Simulation summary

[r2SCAN] 4H-SiC [P63mc], B on Si's site next to Sc on Si's site, 4H polytype, charge 0, C1 symmetry, local vibrational mode: the 2nd highest of 3, mostly of atoms other than the defect's B, in a phonon gap: mode KE fraction on one C (1.61 Å from defect B) = 0.28, mode KE fraction on one nearby C = 0.20, mode KE fraction on one C (1.67 Å from defect B) = 0.06, mode KE fraction on one C (1.84 Å from defect B) = 0.04, mode KE fraction on one C (1.68 Å from defect B) = 0.03, KE(defect B)/KE(mode) = 0.02